Calculated properties

When C12H24Ba2Cl2N4NiO18 (P-1) is calculated with r²SCAN+U+rVV10, the average QTAIM atomic volume of Ba is 24.2 Å3, the average QTAIM atomic volume of Ni is 9.0 Å3, the average QTAIM atomic volume of C is 7.4 Å3, the average QTAIM atomic volume of O is 17.5 Å3, the average QTAIM atomic volume of N is 13.6 Å3 and the average QTAIM atomic volume of H is 2.7 Å3.
When ZrV2P (Cmcm) is calculated with r2SCAN, the average QTAIM atomic volume of Zr is 15.3 Å3, the average QTAIM atomic volume of V is 13.5 Å3 and the average QTAIM atomic volume of P is 18.4 Å3.
We ran r2SCAN on the Co-Ni-Ir compound Co4Ni7Ir (P-1) and found that its average QTAIM atomic volume of Co is 10.5 Å3, its average QTAIM atomic volume of Ni is 10.6 Å3 and its average QTAIM atomic volume of Ir is 15.9 Å3.
We ran r²SCAN+U on the sodium iron oxide Na3FeO3 (P2_1/c) and found that its average QTAIM atomic volume of Na is 9.0 Å3, its average QTAIM atomic volume of Fe is 10.5 Å3 and its average QTAIM atomic volume of O is 19.0 Å3.
We ran r2SCAN on the rubidium sodium cerium fluoride RbNaCeF6 (P-31c) and found that its average QTAIM atomic volume of Rb is 28.0 Å3, its average QTAIM atomic volume of Na is 8.3 Å3, its average QTAIM atomic volume of Ce is 16.0 Å3 and its average QTAIM atomic volume of F is 19.0 Å3.
We ran r2SCAN on the barium hafnium technetium oxide Ba2HfTcO6 (Fm-3m) and found that its average QTAIM atomic volume of Ba is 21.4 Å3, its average QTAIM atomic volume of Hf is 9.8 Å3, its average QTAIM atomic volume of Tc is 10.4 Å3 and its average QTAIM atomic volume of O is 12.6 Å3.
We ran r2SCAN on TaW (P-1) and found that its average QTAIM atomic volume of Ta is 15.7 Å3 and its average QTAIM atomic volume of W is 18.0 Å3.
When the Sc-Pd-Ag compound Sc2Pd9Ag (P4/mmm) is calculated with r2SCAN, the average QTAIM atomic volume of Sc is 9.8 Å3, the average QTAIM atomic volume of Pd is 17.0 Å3 and the average QTAIM atomic volume of Ag is 15.2 Å3.